How well do first-principles methods describe Cs2U2O7 (C2/m)?

### Formation energy
| source | value | notes |
|---|---|---|
| r2SCAN | -3.031 eV/atom | calculated |
| PBEsol | -2.824 eV/atom | calculated |
| r2SCAN+U | -2.985 eV/atom | calculated |
| measured | -3220 kJ/mol, or -3.0339 eV/atom | formation enthalpy, 298.15 K |
| measured | -3225.5 kJ/mol, or -3.0391 eV/atom | formation enthalpy, single crystal, 298.15 K, recalculated with revised auxiliary data, solution calorimetry |
| measured | -3220 kJ/mol, or -3.034 eV/atom | formation enthalpy, 298.15 K, evaluated selection from several discrepant measurements, solution calorimetry |